Computed values

amorphous SiO$_2$ surface with a free OH density of 1.4 nm⁻², one impact of a neutral 25 eV Ar atom, incident along the normal, aimed at a point 0.1 Å from the highest Si atom, on a line that passes 1.28 Å from O at the top and 1.96 Å from H 0.1 Å above the top, slab at 0 K by r²SCAN molecular dynamics (remark: one trajectory, not a mean; a learned potential made the glass) -> maximum recoil energy of any H target atom 0.45 eV